DFT results

Task: estimate the HSE result for the (010) surface of TiAg2Cu3Al4 (Cm) (4.1 Å film) (remark: doubtful: it includes the strain energy of another functional's geometry).
Answer: surface energy γ 1.08 J/m^2

Q: What does r²SCAN give for the (001) surface of PtCu (I41/amd) (3.8 Å film)?
A: The surface energy γ is 2.01 J/m^2.

Q: What does HSE give for the orthorhombic MgHgS₂ (110) surface (Pmc2₁) (10.6 Å thick)?
A: The surface energy γ is 0.35 J/m^2.

Task: estimate the r²SCAN+rVV10 result for the (100) surface of LaCo2Ga5 (Immm) (9.9 Å film).
Answer: surface energy γ 1.60 J/m^2

Q: What does PBEsol+SOC give for the tetragonal LaCoSb₂ (100) surface (P4/nmm) (6.5 Å thick) (remark: doubtful: it includes the strain energy of another functional's geometry)?
A: The surface energy γ is 1.02 J/m^2.

Q: What does HSE give for the tetragonal InAlP₂ (110) surface (I4̄2d) (8.0 Å thick)?
A: The surface energy γ is 0.82 J/m^2.

Q: What does r²SCAN+rVV10+SOC give for the rhombohedral ScAgTe₂ (112̄0) surface (R3m) (6.3 Å thick) (remark: doubtful: it includes the strain energy of another functional's geometry)?
A: The surface energy γ is 0.55 J/m^2.

Q: What does WC give for the orthorhombic ZrCoGe (010) surface (Pnma) (3.9 Å thick) (remark: doubtful: it includes the strain energy of another functional's geometry)?
A: The surface energy γ is 2.30 J/m^2.

Task: estimate the HSE result for the tetragonal Hf₄NbN₄ (001) surface (I4/m) (6.8 Å thick) (remark: doubtful: it includes the strain energy of another functional's geometry).
Answer: surface energy γ 1.74 J/m^2

Q: What does GGA-PBEsol give for the orthorhombic MgCd₂Hg₂S₅ (100) surface (Imm2) (6.2 Å thick)?
A: The surface energy γ is 0.42 J/m^2.

Task: estimate the HSE result for the monoclinic NaRuBi₂O₆ (001) surface (P2₁/c) (16.0 Å thick) (remark: not the ground state).
Answer: surface energy γ 0.63 J/m^2

Task: estimate the HSE12s result for the hexagonal PdNi₅ (101̄0) surface (P6̄2m) (7.5 Å thick) (remark: doubtful: it includes the strain energy of another functional's geometry).
Answer: surface energy γ 1.19 J/m^2

Q: What does r²SCAN give for the monoclinic MgCdTe₂ (010) surface (Cm) (4.6 Å thick)?
A: The surface energy γ is 0.28 J/m^2.

Task: estimate the HSE result for the (101) surface of Ag3Cu7 (P4/mmm) (11.2 Å film) (remark: doubtful: it includes the strain energy of another functional's geometry).
Answer: surface energy γ 1.16 J/m^2

Q: What does r²SCAN give for the triclinic V₃Mo₃Al (010) surface (P1̄) (11.3 Å thick)?
A: The surface energy γ is 2.72 J/m^2.

Q: What does PET-OMat-S+D3(BJ) (machine-learned potential) give for the trigonal Hg₃S₂Se (112̄0) surface (P3m1) (6.3 Å thick)?
A: The surface energy γ is 0.36 J/m^2.

Task: estimate the r²SCAN+SOC result for the tetragonal YTaGe (100) surface (P4/nmm) (8.0 Å thick).
Answer: surface energy γ 1.87 J/m^2

Task: estimate the r²SCAN result for the rhombohedral Ti₃MoC₄ (112̄0) surface (R3̄m) (4.6 Å thick).
Answer: surface energy γ 3.62 J/m^2

Task: estimate the HSE result for the monoclinic K₂CaSn₂S₄ (100) surface (C2/m) (6.5 Å thick).
Answer: surface energy γ 0.24 J/m^2

Task: estimate the HSE result for the orthorhombic HfRhSi (010) surface (Pnma) (7.8 Å thick) (remark: doubtful: it includes the strain energy of another functional's geometry).
Answer: surface energy γ 2.65 J/m^2

Q: What does PET-MAD-S 1.6 (machine-learned potential) give for the orthorhombic K₅H₄F (100) surface (Immm) (5.9 Å thick)?
A: The surface energy γ is 0.40 J/m^2.

Q: What does PET-OMat-S (machine-learned potential) give for the orthorhombic LaIrIn₂ (010) surface (Cmcm) (10.2 Å thick)?
A: The surface energy γ is 0.70 J/m^2.

Task: estimate the HISS result for the (100) facet of orthorhombic potassium trifluoroargentate(II) (Pnma) (12.3 Å thick) (remark: doubtful: it includes the strain energy of another functional's geometry).
Answer: surface energy γ 0.08 J/m^2

Task: estimate the PET-OMAD-S (machine-learned potential) result for the tetragonal Tl₂HgSnTe₄ (100) surface (I4̄2m) (8.4 Å thick).
Answer: surface energy γ 0.18 J/m^2